At the DFT (r2SCAN) level, N_O + F near the interface of amorphous Al₂O₃ on amorphous InGaZnO₄ (2.5 Å deep in a-InGaZnO₄, measured from interface 1) (remark: one site in one model; includes a wider rearrangement of the stack; its depth differs with its charge; not checked against measurements) shows a binding energy (positive if bound) relative to a free F atom (Fermi level at the VBM of amorphous InGaZnO4) of 2.37 eV and a binding energy (positive if bound) relative to a free F atom (Fermi level at mid-gap of amorphous InGaZnO4) of 3.57 eV.

According to DFT (r2SCAN), oxygen-vacancy–fluorine complex near the interface of an amorphous SiO₂ film on amorphous InGaZnO₄ (5.6 Å deep in a-SiO₂, measured from interface 1) (remark: one site in one model; not checked against measurements) has a binding energy (positive if bound) relative to a free F atom (charge +1 before and after) of 7.06 eV, a binding energy (positive if bound) relative to a free F atom (Fermi level at the VBM of amorphous InGaZnO4) of 4.64 eV, a binding energy (positive if bound) relative to a free F atom (Fermi level at mid-gap of amorphous InGaZnO4) of 5.39 eV and a binding energy (positive if bound) relative to a free F atom (Fermi level at the CBM of amorphous InGaZnO4) of 6.15 eV.